Calculated properties

compound & case & functional & remark & result \\
\hline
oxidation in water of the germanium–hydrogen bond of Ge(GeH$_3$)$_3$-H, a cluster representing germanium, by H$_2$O$_2$ & oxidation in a single elementary step, 1 molar etchant, 3 more waters included explicitly & ωB97M-V/SMD//B3LYP-D4 & this method missed its lab check; the change with temperature is unreliable; B3LYP-D4 and ωB97M-V disagree, so the saddle may be misplaced; probably too high, as this functional overestimates saddles with a long O-O bond; ωB97M-V's barriers for Ge and SiGe are far above those from measured etch rates & ΔG‡ at 80 °C (maximum rise in G from the reactants or any prior minimum) 161.6 kJ mol⁻¹; log10 of the Eyring rate constant per bond (s⁻¹) at 80 °C and 1 M etchant -11.0 \\
an interstitial O2 molecule in amorphous In-Ga-Zn oxide (In:Ga:Zn = 2:3:1) & at a site beside a void where it rests at charge 0 as a triplet O2 molecule, with O bonded to no metal, and O bonded to no metal & HSE06 (relaxed in HSE06) & a learned potential made the glass; not checked against measurements, and a related check on crystals missed; one site in one model & (0/-2) CTL below the CBM 0.66 eV; (0/-1) CTL below the CBM 0.63 eV; (-1/-2) CTL below the CBM 0.70 eV \\
4H-SiC & Mn$_{Si}$, 4H polytype, charge -1, spin 2, on the quasi-cubic site of Si, about Cs symmetry, nucleus: C with 3 Si at 1.83 to 1.87 Å and 1 Mn at 2.01 Å, 2.01 Å from the atom with the most spin & DD-PBE0 on HSE06 geometries & - & A$_{iso}$(¹³C) -9.04 MHz; dipolar part of the ¹³C hyperfine interaction, (A∥ − A$_{iso}$)/2 -1.32 MHz; Voronoi atomic spin population ρ -0.019 electrons \\
amorphous phase of In-Ga-Zn-O with 1:2:1 cation stoichiometry & O atom (bonded to 3 Ga; 2.72 Å from the defect) at interstitial H (charge -1; as a hydroxyl; nearest metals Ga at 2.3 Å, Zn at 2.3 Å, In at 2.6 Å, Ga at 2.8 Å and Ga at 3.0 Å) & HSE06 on r2SCAN geometries & such values missed their lab check; a learned potential made the glass; it may ionize in a larger cell; metals trap two of the electrons, and in HSE06 such forms are almost never as stable as charge +1 & NQCC C_Q for ¹⁷O 6.13 MHz \\
F-doped silicon oxide (SiOF) with 7 at.% F (amorphous Si$_{36}$F$_8$O$_{68}$ model) & reaction Si-O + HCl → Si-Cl + H-O of one molecule with one Si-O bond, representative scissile bond of 1.6 Å, attacked Si center bearing 3 O and 1 F, departing O 2-fold coordinated by Si with a bond angle of 136° & PBE0-D3(BJ) on r2SCAN+rVV10 geometries & not checked against measurements; the glass is a bond-switching model & E(pre-reaction complex) − E(empty glass) − E(free molecule) 0.93 eV \\
NF$_3$ on an a-InGaZnO$_4$ surface with an OH density of 6.9 nm⁻² & coverage 0.86 per nm², reacted: split into NOF (with O from the surface, unbound), F (on Ga and Zn) and F (on Ga), 2 F-N bonds opened & r2SCAN+rVV10 & not checked against measurements; one small patch, and a learned potential made the glass; the surface is metastable, as it has a lower form; other products may be lower & E$_{ads}$ for reactive adsorption from the gas phase (negative if exothermic) -4.60 eV \\
an isolated pair of neutral Cu and Hg atoms & lowest electronic state found, relative to the separate atoms & scalar-relativistic ωB97M-V & not checked against measurements & two-body interaction energy at 1.4 Å separation 32.11 eV; two-body interaction energy at 1.5 Å separation 20.47 eV; two-body interaction energy at 1.6 Å separation 12.92 eV; two-body interaction energy at 1.8 Å separation 4.834 eV; two-body interaction energy at 2 Å separation 1.480 eV; two-body interaction energy at 2.2 Å separation 0.163 eV \\
bare (110) face of tungsten & reaction MoOCl4 → MoOCl3* + Cl* at a full inhibitor layer of butylphosphonic acid (bound by BuPO3H2 → PC4H10O3* + ½ H2; 5.4 per nm²), less one molecule per cell,, 1.48 nm² slab cell, gas phase at 10 Pa & transition-state theory on optB88-vdW//r2SCAN+rVV10 & not checked against measurements; a product has no bond to the surface, and might desorb; each molecule is taken to wait as the bound ion; the inhibitors move aside, over an unknown barrier; the reference layer relaxed to a lower form; with estimated vibrations & log10 of the rate constant of the reverse reaction in s⁻¹ at 400 °C 4.6 \\
Cu$_2$O(100) with 5.6×10¹⁴ cm⁻² bridging OH (copper native oxide model) & pentakis(dimethylamido)tantalum adsorbed, 1.43 nm² supercell & r2SCAN+rVV10 & not checked against measurements & E$_{ads}$ of the molecule (negative = bound) -1.23 eV \\
h-BN & Au$_{B}$ & DD-RSH-CAM & spin-orbit coupling matters here, and is left out; less sure for a partly filled d or f shell & (+1/0) CTL above the VBM 1.23 eV; (+1/0) CTL below the CBM 5.50 eV; (0/-1) CTL above the VBM 3.67 eV; (0/-1) CTL below the CBM 3.06 eV; (-1/-2) CTL above the VBM 4.39 eV; (-1/-2) CTL below the CBM 2.34 eV \\
gaseous Fe(C6H6) & name: (benzene)iron & r2SCAN-D4//ωB97X-D3(BJ) & - & relative electronic energy of the quintet state (triplet = 0) 0.46 eV \\
nitrogen vacancy (V_N) in the vicinity of the Si$_2$N$_2$O/Si(001) interface & 0.4 Å into the Si from interface 2, at a site bonded to 3 Si & HISS & one site in one model; one charge is only metastable; the same calculation in HSE06 missed its lab check & +1/0 CTL with respect to the VBM of Si 1.65 eV; +1/-1 CTL with respect to the VBM of Si 1.50 eV \\
H-covered Si0.5Ge0.5(001)-2×1, strained to the lattice of Si (−2.0%) & reaction BH3(g) + H* → BH2* + H2(g) (exchange with a surface group; the two bonds swap partners) at a surface Si atom, 2.36 nm² cell & transition-state theory on RPBE//r2SCAN+rVV10 & not checked against measurements; one random arrangement of the alloy; other bonds change too & log10(rate/s⁻¹) per free site from the gas at 1 Torr, 400 °C 3.5; log10(rate/s⁻¹) per free site from the gas at 1 Torr, 600 °C 4.0; log10(rate/s⁻¹) per free site from the gas at 1 Torr, 800 °C 4.3; log10(rate/s⁻¹) per free site from the gas at 1 Torr, 1000 °C 4.5 \\
pair of neutral Si and Ti atoms in vacuum & lowest-energy state found, with respect to the isolated atoms & scalar-relativistic ωB97M-V & not checked against measurements & two-body interaction energy at 1.6 Å separation 3.566 eV; two-body interaction energy at 1.8 Å separation 0.376 eV; two-body interaction energy at 2 Å separation -0.832 eV \\
In substituting for one Si atom at a depth of 1.9 Å in Si-terminated TaSi$_2$(10$\bar{1}$2) & - & r2SCAN+rVV10 on rescaled rev-vdW-DF2 geometries & the same calculation in rev-vdW-DF2 missed its lab check on pure metals & In-on-Si defect formation energy E$_f$ (chemical potentials: gas-phase InH$_3$ − 3/2 H$_2$ for In, elemental solid for Si) 0.20 eV; impurity segregation energy, E(this site) − E(same site type 4.2 Å deep) 0.27 eV \\
adsorbate-free Ru (0001) facet & C atom (in C8H24N4Ta; bonded to 3 H and N; one of 8 alike) of reacted Ta(NMe2)5 (split into C8H24N4Ta (on Ru) and C2H6N (on Ru)), adsorbed at a surface density of 0.99 × 10¹⁴ per cm² & RPBE ΔSCF on r2SCAN+rVV10 geometries & not checked against measurements; other products may be lower & ΔBE(C 1s) vs. C bonded to 3 H and N in Ta(NMe2)5(g), after adding the work function Φ of the adsorbate-free surface 0.00 eV \\